Ag2Cu2TiS4 (space group I-42m, no. 121) was studied in r2SCAN, where its maximum phonon frequency equals 445 1/cm, its highest LO phonon frequency at Γ equals 445 1/cm, its average phonon wavenumber equals 192 1/cm, its Debye temperature θ_D from the average phonon frequency equals 369 K, its width of the widest forbidden frequency range between phonon bands equals 104 1/cm and its zero-point vibrational energy equals 35.8 meV atom⁻¹.
Y5Nb2O12 (space group C2/m, no. 12) was studied in r2SCAN, where its maximum phonon frequency equals 763 1/cm, its average phonon wavenumber equals 336 1/cm, its Debye temperature θ_D from the average phonon frequency equals 645 K, its width of the widest forbidden frequency range between phonon bands equals 0 1/cm, its zero-point vibrational energy equals 62.6 meV atom⁻¹ and its constant-volume specific heat capacity at 298 K equals 0.454 J g⁻¹ K⁻¹.
V2Si4O11 (space group P-1, no. 2) was studied in r²SCAN+U, where its maximum phonon frequency equals 1281 1/cm, its highest LO phonon frequency at Γ equals 1278 1/cm, its average phonon wavenumber equals 511 1/cm, its Debye temperature θ_D from the average phonon frequency equals 980 K, its width of the widest forbidden frequency range between phonon bands equals 43 1/cm and its zero-point vibrational energy equals 95.0 meV atom⁻¹.
Within r2SCAN, Cu2CdSiSe2S2 (space group C2, no. 5) is found to have a maximum phonon frequency of 506 1/cm, a highest LO phonon frequency at Γ of 506 1/cm, an average phonon wavenumber of 194 1/cm, a Debye temperature θ_D from the average phonon frequency of 373 K, a width of the widest forbidden frequency range between phonon bands of 93 1/cm and a zero-point vibrational energy of 36.1 meV atom⁻¹.
Within r²SCAN+U, BaCrP2O7 (space group P-1, no. 2) is found to have a maximum phonon frequency of 1252 1/cm, a highest LO phonon frequency at Γ of 1251 1/cm, an average phonon wavenumber of 470 1/cm, a Debye temperature θ_D from the average phonon frequency of 902 K, a width of the widest forbidden frequency range between phonon bands of 125 1/cm and a zero-point vibrational energy of 87.4 meV atom⁻¹.
Ag2Ga2GeO6 (space group C2/m) was studied in r2SCAN, where its maximum phonon frequency equals 705 1/cm, its highest LO phonon frequency at Γ equals 705 1/cm, its average phonon wavenumber equals 356 1/cm, its Debye temperature θ_D from the average phonon frequency equals 682 K, its width of the widest forbidden frequency range between phonon bands equals 0 1/cm and its zero-point vibrational energy equals 66.1 meV atom⁻¹.
Ca2Ga2O5 (space group Ima2, no. 46) was studied in r2SCAN, where its maximum phonon frequency equals 757 1/cm, its highest LO phonon frequency at Γ equals 757 1/cm, its average phonon wavenumber equals 337 1/cm, its Debye temperature θ_D from the average phonon frequency equals 646 K, its width of the widest forbidden frequency range between phonon bands equals 0 1/cm and its zero-point vibrational energy equals 62.6 meV atom⁻¹.
Within r2SCAN, MoCoB (space group Pnma) is found to have a maximum phonon frequency of 630 1/cm, an average phonon wavenumber of 335 1/cm, a Debye temperature θ_D from the average phonon frequency of 642 K, a width of the widest forbidden frequency range between phonon bands of 148 1/cm, a zero-point vibrational energy of 62.2 meV atom⁻¹ and a constant-volume specific heat capacity at 298 K of 0.358 J g⁻¹ K⁻¹.
Within r2SCAN, InN (indium mononitride) (remark: may be too low, without LO-TO splitting) is found to have a maximum phonon frequency of 608 1/cm.
BaGeSe3 (space group Cmce, no. 64) was studied in r²SCAN+rVV10, where its maximum phonon frequency equals 326 1/cm, its highest LO phonon frequency at Γ equals 326 1/cm, its average phonon wavenumber equals 131 1/cm, its Debye temperature θ_D from the average phonon frequency equals 252 K, its width of the widest forbidden frequency range between phonon bands equals 44 1/cm and its zero-point vibrational energy equals 24.4 meV atom⁻¹.
Rb3PtH5 (space group P4/mbm, no. 127) was studied in r2SCAN, where its maximum phonon frequency equals 2100 1/cm, its average phonon wavenumber equals 564 1/cm, its Debye temperature θ_D from the average phonon frequency equals 1082 K, its width of the widest forbidden frequency range between phonon bands equals 865 1/cm, its zero-point vibrational energy equals 104.9 meV atom⁻¹ and its constant-volume specific heat capacity at 298 K equals 0.318 J g⁻¹ K⁻¹.
BaSiS3 (space group C2/c, no. 15) was studied in r²SCAN+rVV10, where its maximum phonon frequency equals 642 1/cm, its average phonon wavenumber equals 232 1/cm, its Debye temperature θ_D from the average phonon frequency equals 446 K, its width of the widest forbidden frequency range between phonon bands equals 99 1/cm, its zero-point vibrational energy equals 43.2 meV atom⁻¹ and its constant-volume specific heat capacity at 298 K equals 0.415 J g⁻¹ K⁻¹.
Within r²SCAN+rVV10, InSe (indium(II) selenide) (space group Pnnm, no. 58) is found to have a maximum phonon frequency of 234 1/cm, an average phonon wavenumber of 126 1/cm, a Debye temperature θ_D from the average phonon frequency of 241 K, a width of the widest forbidden frequency range between phonon bands of 8 1/cm, a zero-point vibrational energy of 23.3 meV atom⁻¹ and a constant-volume specific heat capacity at 298 K of 0.248 J g⁻¹ K⁻¹. In experiments on InSe (hexagonal), the Debye temperature is 190 K.
Ge(BF4)2 (space group C2, no. 5) was studied in r²SCAN+rVV10, where its maximum phonon frequency equals 1305 1/cm, its highest LO phonon frequency at Γ equals 1305 1/cm, its average phonon wavenumber equals 431 1/cm, its Debye temperature θ_D from the average phonon frequency equals 827 K, its width of the widest forbidden frequency range between phonon bands equals 124 1/cm and its zero-point vibrational energy equals 80.2 meV atom⁻¹.
NaPr(SeO4)2 (space group P-1, no. 2) was studied in r2SCAN, where its maximum phonon frequency equals 955 1/cm, its highest LO phonon frequency at Γ equals 955 1/cm, its average phonon wavenumber equals 375 1/cm, its Debye temperature θ_D from the average phonon frequency equals 718 K, its width of the widest forbidden frequency range between phonon bands equals 313 1/cm and its zero-point vibrational energy equals 69.7 meV atom⁻¹.
CaCuAs (space group P63/mmc) was studied in r2SCAN (remark: may be too low, without LO-TO splitting), where its maximum phonon frequency equals 251 1/cm.
Within r2SCAN, SrBe2N2 (space group I4/mcm, no. 140) is found to have a maximum phonon frequency of 1109 1/cm, a highest LO phonon frequency at Γ of 1093 1/cm, an average phonon wavenumber of 509 1/cm, a Debye temperature θ_D from the average phonon frequency of 977 K, a width of the widest forbidden frequency range between phonon bands of 0 1/cm and a zero-point vibrational energy of 94.7 meV atom⁻¹.
Within r²SCAN+U+rVV10, VF3·3H2O (space group R3m) is found to have a maximum phonon frequency of 3480 1/cm, a highest LO phonon frequency at Γ of 3480 1/cm, an average phonon wavenumber of 960 1/cm, a Debye temperature θ_D from the average phonon frequency of 1842 K, a width of the widest forbidden frequency range between phonon bands of 1547 1/cm and a zero-point vibrational energy of 178.6 meV atom⁻¹.
CaSbAsO6 (space group P-31c, no. 163) was studied in r2SCAN, where its maximum phonon frequency equals 734 1/cm, its highest LO phonon frequency at Γ equals 734 1/cm, its average phonon wavenumber equals 411 1/cm, its Debye temperature θ_D from the average phonon frequency equals 788 K, its width of the widest forbidden frequency range between phonon bands equals 35 1/cm and its zero-point vibrational energy equals 76.4 meV atom⁻¹.
AuInS2 (space group P6_3/mmc, no. 194) was studied in r2SCAN, where its maximum phonon frequency equals 420 1/cm, its average phonon wavenumber equals 185 1/cm, its Debye temperature θ_D from the average phonon frequency equals 355 K, its width of the widest forbidden frequency range between phonon bands equals 80 1/cm, its zero-point vibrational energy equals 34.4 meV atom⁻¹ and its constant-volume specific heat capacity at 298 K equals 0.243 J g⁻¹ K⁻¹.
Ag3Co(CN)6 (silver cobalticyanide) (space group P-31m, no. 162) was studied in r2SCAN, where its maximum phonon frequency equals 2266 1/cm, its average phonon wavenumber equals 527 1/cm, its Debye temperature θ_D from the average phonon frequency equals 1011 K, its width of the widest forbidden frequency range between phonon bands equals 1619 1/cm, its zero-point vibrational energy equals 98.0 meV atom⁻¹ and its constant-volume specific heat capacity at 298 K equals 0.533 J g⁻¹ K⁻¹.
Within r²SCAN+rVV10, PbHfS3 (space group Pnma, no. 62) is found to have a maximum phonon frequency of 341 1/cm, an average phonon wavenumber of 179 1/cm, a Debye temperature θ_D from the average phonon frequency of 344 K, a width of the widest forbidden frequency range between phonon bands of 13 1/cm, a zero-point vibrational energy of 33.3 meV atom⁻¹ and a constant-volume specific heat capacity at 298 K of 0.239 J g⁻¹ K⁻¹.
La4Ce3YN8 (space group R-3m, no. 166) was studied in r2SCAN, where its maximum phonon frequency equals 459 1/cm, its average phonon wavenumber equals 208 1/cm, its Debye temperature θ_D from the average phonon frequency equals 400 K, its width of the widest forbidden frequency range between phonon bands equals 0 1/cm, its zero-point vibrational energy equals 38.8 meV atom⁻¹ and its constant-volume specific heat capacity at 298 K equals 0.308 J g⁻¹ K⁻¹.
BaIn2Te2Se2 (space group Cccm, no. 66) was studied in r²SCAN+rVV10, where its maximum phonon frequency equals 225 1/cm, its average phonon wavenumber equals 110 1/cm, its Debye temperature θ_D from the average phonon frequency equals 211 K, its width of the widest forbidden frequency range between phonon bands equals 15 1/cm, its zero-point vibrational energy equals 20.4 meV atom⁻¹ and its constant-volume specific heat capacity at 298 K equals 0.217 J g⁻¹ K⁻¹.
Within r²SCAN+rVV10, LaHBr2 (space group P6_3/mmc, no. 194) is found to have a maximum phonon frequency of 1124 1/cm, a highest LO phonon frequency at Γ of 1124 1/cm, an average phonon wavenumber of 322 1/cm, a Debye temperature θ_D from the average phonon frequency of 619 K, a width of the widest forbidden frequency range between phonon bands of 540 1/cm and a zero-point vibrational energy of 60.0 meV atom⁻¹.
Y2VO4(AsO4) (space group I-4m2, no. 119) was studied in r2SCAN, where its maximum phonon frequency equals 957 1/cm, its highest LO phonon frequency at Γ equals 953 1/cm, its average phonon wavenumber equals 393 1/cm, its Debye temperature θ_D from the average phonon frequency equals 754 K, its width of the widest forbidden frequency range between phonon bands equals 263 1/cm and its zero-point vibrational energy equals 73.1 meV atom⁻¹.
Li2Fe3SnO8 (space group Cc) was studied in r²SCAN+U (remark: may be too low, without LO-TO splitting), where its maximum phonon frequency equals 723 1/cm.
LiRhS4 (space group P2_1/c, no. 14) was studied in r2SCAN (remark: may be too low, without LO-TO splitting), where its maximum phonon frequency equals 496 1/cm.
AgVOF4 (space group P2_1/c, no. 14) was studied in r2SCAN, where its maximum phonon frequency equals 1010 1/cm, its highest LO phonon frequency at Γ equals 1010 1/cm, its average phonon wavenumber equals 301 1/cm, its Debye temperature θ_D from the average phonon frequency equals 577 K, its width of the widest forbidden frequency range between phonon bands equals 259 1/cm and its zero-point vibrational energy equals 55.9 meV atom⁻¹.
MgSe (magnesium selenide) (space group R3m, no. 160) was studied in r²SCAN+rVV10, where its maximum phonon frequency equals 346 1/cm, its highest LO phonon frequency at Γ equals 346 1/cm, its average phonon wavenumber equals 193 1/cm, its Debye temperature θ_D from the average phonon frequency equals 370 K, its width of the widest forbidden frequency range between phonon bands equals 92 1/cm and its zero-point vibrational energy equals 35.8 meV atom⁻¹.
CaNi2Si2 (space group I4/mmm, no. 139) was studied in r2SCAN, where its maximum phonon frequency equals 359 1/cm, its average phonon wavenumber equals 233 1/cm, its Debye temperature θ_D from the average phonon frequency equals 447 K, its width of the widest forbidden frequency range between phonon bands equals 72 1/cm, its zero-point vibrational energy equals 43.3 meV atom⁻¹ and its constant-volume specific heat capacity at 298 K equals 0.520 J g⁻¹ K⁻¹.
Ba7In(BO3)6 (space group R-3) was studied in r2SCAN (remark: may be too low, without LO-TO splitting), where its maximum phonon frequency equals 1251 1/cm.